Computed values

Q: What does r2SCAN+rVV10 give for HF-adsorbed bixbyite Y₂O₃(111) (4.6 HF/nm², initially bare) (1.94 nm² slab cell) (remark: a rebuilt layer, which a real surface needn't reach; from a provisional projection)?
A: The mean F-Y ICOHP (added F bonded to 3 Y) is -2.36 eV and the mean F-Y bond order ICOBI (added F bonded to 3 Y) is 0.24.